Sr2LaH5O (Imm2)
functional: HSE06
magnetization M: 0.00 μB per atom

Y7AlW8O32 (P1)
functional: r²SCAN+U
magnetization M: 0.17 μB per atom

SbAs3O6 (P4332)
functional: r²SCAN+rVV10
magnetization M: 0.00 μB per atom

Ba16TiOsW6O40 (Cm)
functional: HSE06
magnetization M: 0.00 μB per atom

CaLu2Te4 (R-3m)
functional: r²SCAN+rVV10
magnetization M: 0.00 μB per atom

MgZn2Te3 (Cc)
functional: HSEsol
magnetization M: 0.00 μB per atom

LiAlSiO4 (Pc)
functional: r²SCAN
magnetization M: 0.00 μB per atom

InGa3Sb4 (Pmn21)
functional: r²SCAN+rVV10
magnetization M: 0.00 μB per atom

Ba16LaCu7TaTe7O48 (Cmmm)
functional: r²SCAN
remark: the magnetic order is undecided
magnetization M: 0.01 μB per atom

HfNi14Al (P4/mmm)
functional: r²SCAN
magnetization M: 0.42 μB per atom

AgBi11Ta4O28 (P1)
functional: r²SCAN
magnetization M: 0.00 μB per atom

Be2Ga2Al4O11 (C2/c)
functional: r²SCAN
magnetization M: 0.00 μB per atom

Tb4Ga13 (P4/mmm)
functional: r²SCAN
remark: 4f moments left out
magnetization M: 0.00 μB per atom

Na5TlO4 (Pbca)
functional: r²SCAN
magnetization M: 0.00 μB per atom

YCoC2 (P41)
functional: r²SCAN
remark: the magnetic order is undecided
magnetization M: 0.00 μB per atom

CsIr2Ge2 (I4/mmm)
functional: r²SCAN
magnetization M: 0.00 μB per atom